DFT results

| compound | case | functional | remark | result |
|---|---|---|---|---|
| HF decomposition (HF* → F* + H*) over C-modified Mo(110) with 11.6 C adatoms per nm² | slab cell with a surface area of 1.12 nm² | rev-vdW-DF2 | this method missed its lab check on clean surfaces' barriers; the surface itself rearranges; the layer rearranges into a lower form than its reference; an adsorbed state may be short-lived; the layer has a lower arrangement that the search missed; counts from the reactant's rearranged layer; the search may have missed a lower arrangement of the layer; may include a further rebuilding of the surface | E<sub>TS</sub> − E<sub>IS</sub>, with the adsorbed reactant as initial state 0.43 eV |
| breakdown of CCCCC already adsorbed on Al-terminated θ-CuAl<sub>2</sub>(001) into co-products CCC* and C2* | - | r2SCAN+rVV10//rev-vdW-DF2 | the same calculation in rev-vdW-DF2 missed its lab check; the surface itself rearranges | E<sub>TS</sub> − E<sub>IS</sub>, with the adsorbed reactant as initial state 1.59 eV |
| reaction cyclo[C(CH3)(SiH2)CHCHCHCH]* → (MeCp)* + SiH2* on Sc/Si-terminated ScSi(010) (axes c < a < b) | - | r2SCAN+rVV10//rev-vdW-DF2 | the same calculation in rev-vdW-DF2 missed its lab check; the program warned about an electronic state | E<sub>TS</sub> − E<sub>IS</sub>, with the adsorbed reactant as initial state 0.43 eV |
| C<sub>2</sub>H<sub>6</sub>* dissociation to 2 CH<sub>3</sub>* on the Si termination of NiSi<sub>2</sub>(111) | - | rev-vdW-DF2 | this method missed its lab check | E<sub>TS</sub> − E<sub>IS</sub>, with the adsorbed reactant as initial state 2.18 eV; apparent activation barrier, referenced to the gas-phase reactant 1.98 eV |
| dissociation of cyclo[C(CC)CCCHCHCH]* into cyclo[CCCCHCHCH]* and C2* on Ru(10-15) | - | optB88-vdW//rev-vdW-DF2 | the same calculation in rev-vdW-DF2 missed its lab check | E<sub>TS</sub> − E<sub>IS</sub>, with the adsorbed reactant as initial state 1.38 eV |
| loss of one H atom from adsorbed SiH<sub>2</sub>Br to the surface, forming SiHBr* and H*, on Si-terminated Mo<sub>3</sub>Si(110) | - | rev-vdW-DF2 | this method missed its lab check | E<sub>TS</sub> − E<sub>IS</sub>, with the adsorbed reactant as initial state 0.37 eV |
| Cl loss from SiClOH* to give SiOH* and Cl* on the Si-terminated (10-11) facet of hexagonal-phase MoSi<sub>2</sub> | - | rev-vdW-DF2 | this method missed its lab check | E<sub>TS</sub> − E<sub>IS</sub>, with the adsorbed reactant as initial state 0.42 eV |
| bond scission of adsorbed HCN that gives CH* and N* on nickel (111) | - | RPBE//rev-vdW-DF2 | - | E<sub>TS</sub> − E<sub>IS</sub>, with the adsorbed reactant as initial state 1.26 eV; apparent activation barrier, referenced to the gas-phase reactant 0.42 eV |
| surface reaction CNH(a) → CN(a) + H(a) on the Si termination of TiSi(210) (unit cell axes b < c < a) | - | r2SCAN+rVV10//rev-vdW-DF2 | the same calculation in rev-vdW-DF2 missed its lab check | E<sub>TS</sub> − E<sub>IS</sub>, with the adsorbed reactant as initial state 1.07 eV |
| the reaction CH2CO* → CH2* + CO* on Co(0001) | - | RPBE//rev-vdW-DF2 | the top lies below the separated reactants or products | E<sub>TS</sub> − E<sub>IS</sub>, with the adsorbed reactant as initial state -0.13 eV; apparent activation barrier, referenced to the gas-phase reactant -0.50 eV |
| cyclopentadiene dehydrogenation (CpH* → (Cp)* + H*) on Al-terminated Al<sub>3</sub>Ta(110) | - | rev-vdW-DF2 | this method missed its lab check | E<sub>TS</sub> − E<sub>IS</sub>, with the adsorbed reactant as initial state 0.57 eV; apparent activation barrier, referenced to the gas-phase reactant -0.34 eV |
| the reaction CNH* → NH* + C* on Ru/Si-terminated CsCl-type RuSi(110) | - | RPBE//rev-vdW-DF2 | - | E<sub>TS</sub> − E<sub>IS</sub>, with the adsorbed reactant as initial state 2.37 eV |
| the reaction COH* → OH* + C* on Pt(111) | - | RPBE//rev-vdW-DF2 | - | E<sub>TS</sub> − E<sub>IS</sub>, with the adsorbed reactant as initial state 2.16 eV |
| reaction cyclo[CH2CHCHCHCHCH]* → C6H6* + H* on Si-terminated tetragonal WSi2(112) | - | optB88-vdW//rev-vdW-DF2 | the same calculation in rev-vdW-DF2 missed its lab check | E<sub>TS</sub> − E<sub>IS</sub>, with the adsorbed reactant as initial state 0.83 eV |
| reaction Al(EtCp)I2* → Al(EtCp)I* + I* on Al/Co-terminated CoAl(110) | - | rev-vdW-DF2 | this method missed its lab check; a bond is so stretched that an adsorbate may be little more than its pieces; the barrier may be far too high, as the path may not begin at the reactant's lowest pose | E<sub>TS</sub> − E<sub>IS</sub>, with the adsorbed reactant as initial state 0.57 eV |
| reaction Rh(acac)(CO)* → Rh(acac)* + CO* on Rh(211) | acac: acetylacetonate | RPBE//rev-vdW-DF2 | - | E<sub>TS</sub> − E<sub>IS</sub>, with the adsorbed reactant as initial state 0.51 eV |